First-principles data

transition-state theory on optB88-vdW//r²SCAN+rVV10 (no better than guessing on published processes) run on bare Cu(111) surface relative to amorphous HfO₂ with 6.7 OH nm⁻², initial uptake of (cyclopentadienyl)trimethoxohafnium after the inhibitor bis(dimethylamino)dimethylsilane (100 Pa; a layer with a one-molecule gap in each cell wherever it stays), under 10 Pa of precursor (remark: r2SCAN+rVV10 missed its lab check on sticking probabilities; first steps on ideal surfaces, not a film's selectivity; one patch of a glass that a learned potential made; the limits are for a further step that takes 1 s or no time; this approach missed its lab check on selectivity; uptake on HfO2 may be too high) finished: lower limit of log10 of the uptake rate on Cu(111) over that on HfO2 (150 °C) = -6.0, lower limit of log10 of the uptake rate on Cu(111) over that on HfO2 (250 °C) = -8.6, lower limit of log10 of the uptake rate on Cu(111) over that on HfO2 (350 °C) = -10.5, upper limit of log10 of the uptake rate on Cu(111) over that on HfO2 (150 °C) = -4.4, upper limit of log10 of the uptake rate on Cu(111) over that on HfO2 (250 °C) = -5.1, upper limit of log10 of the uptake rate on Cu(111) over that on HfO2 (350 °C) = -5.5